Task: estimate the r2SCAN meta-GGA result for the Fᵢ defect in Mo₄N₃ (Imm2, no. 44).
Answer: change in total cell magnetisation on addition of one fluorine atom 0.00 μB